Calculated properties

w-AlN with Mg at 18.8% of the metal sites and charge-balancing vacancies at 6.25% of the N sites, zero stress, one Al39Mg9N45 SQS supercell, best unconstrained minimum-energy path found for switching 48 f.u. by PBEsol (remark: not checked against measurements) -> switching barrier Eb 68.4 meV per formula unit
diamond-cubic germanium, Sn at a substitutional site complexed with S at a substitutional site, most stable geometry for each charge state by HSE06 -> relaxation volume (charge state +2, electron reservoir at the VBM) 13.8 Å3, relaxation volume in charge state +2 with the Fermi level at the conduction band minimum 30.0 Å3, slope of defect formation energy vs. (001) biaxial tensile strain, charge state +2, Fermi level at VBM -81 meV/%, rate of change of the formation energy with uniaxial-stress tensile strain along [110], q = +2, Fermi energy at the valence band edge, lowest value over orientations -43 meV/%, formation energy change per unit tensile strain under [110] uniaxial stress, highest value over orientations, q = +2, EF at the valence band maximum -36 meV/%
the reaction CHOH* → HCO* + H* on Si-terminated Mo5Si3(110) by harmonic transition-state theory on optB88-vdW//rev-vdW-DF2 (remark: the same calculation in rev-vdW-DF2 missed its lab check on barriers) -> log₁₀ of the forward rate constant kf (s⁻¹) at 200 °C 6.1, log₁₀ of the forward rate constant kf (s⁻¹) at 300 °C 7.3, log₁₀ of the forward rate constant kf (s⁻¹) at 400 °C 8.2, 300 °C reverse rate constant per site at unit coverages, log10(k/s⁻¹) -0.3
bare Al(111), ordered monolayer of the alkyne C12H5F17 (R-C≡CH → RCC* + ½ H2, R = 1H,1H,2H,2H-perfluorodecyl), 2.9 molecules per nm², 1 per cell by BEEF-vdW on rev-vdW-DF2 geometries (remark: this kind of calculation missed its lab check; such changes were mostly too negative; a thicker slab binds a little more weakly) -> ΔΦ 0.43 eV